Formula & Symmetry & System & Theory & Total energy per atom referenced to zero strain [meV atom⁻¹] & Mean in-plane stress σ_∥ (positive = tensile) [GPa] \\
\hline
Ba4BrHN2 & R-3m & +1.5% biaxial strain in the (0001) plane, other dimensions held & DFT-PBEsol & 3.347 & 1.361 \\